According to r2SCAN meta-GGA, a Si dangling bond (backed by three C) with N in place of the Si near the interface of nitrided SiO2 on the polar faces of 4H-SiC (0.7 Å into the 4H-SiC from interface 1, the Si face, (0001), of 4H-SiC against nitrided SiO2) (remark: one site in one model; not checked against measurements) has a passivation reaction energy (negative if exothermic) exchanging atoms with N2 molecules and Si (Fermi level at mid-gap of 4H-SiC) of 3.25 eV. At the HSE06 hybrid DFT level, vanadium (V, which isn't a vacancy) on Mg's site in Mg3CdTe4 (P-43m) (an ordered alloy) (remark: spin-orbit coupling matters here, and is left out; less sure for a partly filled d or f shell; the host's gap may be too narrow; this method missed its lab check) shows a (0/+) donor level above the valence band of 0.96 eV and a (0/+) donor level below the conduction band of 1.79 eV. At the HISS level, the N_O-Liᵢ complex in alpha-quartz O₂Si (P3₂21, no. 154) (total magnetization (μB): 1 for q = -1, 0 for q = -2, metastable minimum for q = -1) (remark: one charge is never the lowest (negative U); the pair isn't bound at some charges; this method missed its lab check) shows a (2-/-) double acceptor level above the valence band of 7.70 eV and a (2-/-) double acceptor level below the conduction band of 1.27 eV. According to r2SCAN meta-GGA, Co substituting for Al at the coincidence interface of Al3Sc(111) with N-terminated TiN(111) (substituting on the most open Al site, one solute atom per 0.87 nm², matched at 1:4 surface cells, rotated by 0°, TiN strained by -3.4% and -3.4%) (remark: not checked against measurements; an idealized interface, with no sites tried inside the TiN) has an E_seg vs. substitutional solute in bulk Al₃Sc (E_seg < 0: segregation favored) of -0.02 eV. At the binary-encounter-Bethe (BEB) theory on Hartree-Fock orbitals with an ωB97M-V threshold level, gaseous SeMe(NEt2) (name: (diethylamido)(methyl)selenium) (remark: not checked against measurements) shows a 10 eV total electron ionisation (EI) cross-section of 0.554 Å², a 12 eV total electron ionisation (EI) cross-section of 1.39 Å², a 15 eV total electron ionisation (EI) cross-section of 3.19 Å², a 20 eV total electron ionisation (EI) cross-section of 7.47 Å², a 30 eV total electron ionisation (EI) cross-section of 13.8 Å² and a 50 eV total electron ionisation (EI) cross-section of 19.0 Å². At the non-spin-polarized r²SCAN+rVV10//rev-vdW-DF2 level, the reaction CH2CH* → CH2* + CH* on tetragonal MoSi2(110) (remark: the same calculation in rev-vdW-DF2 missed its lab check; these minima needn't be the lowest) shows an ETS − E_min, with min the local minimum just before the transition state of 0.703 eV and a reverse Ea from the product-side minimum next to the TS of 1.449 eV. At the HSE06 on r²SCAN geometries level, interstitial H (charge 0; as unbonded H; nearest metals Zn at 2.4 Å, Ga at 2.6 Å, Ga at 2.7 Å, Ga at 2.7 Å and Ga at 2.8 Å) in non-crystalline Ga-Zn oxide of metal composition Ga:Zn = 5:1 (remark: not checked against measurements; a learned potential made the glass; this form is never the stable one in HSE06) shows a standard deviation of the complete electron paramagnetic resonance line shape from hyperfine coupling to indium, gallium and hydrogen nuclei of 22.7 mT, a standard deviation of the full EPR spectrum due to In, Ga and H hyperfine splittings excluding the largest-contributing nucleus of 2.6 mT and a PR_spin (fraction of cell, ≈170 atoms) of 0.016. According to r2SCAN meta-GGA, an O atom (bonded to 3 In and 1 Ga at 1.98 to 2.25 Å) in non-crystalline In-Ga oxide of metal composition In:Ga = 1:2 (sample 3, generated by quenching, no defect introduced) (remark: such values missed their lab check; a learned potential made the glass) has a NQCC C_Q for ¹⁷O of -2.29 MHz and a quadrupolar asymmetry of 0.80.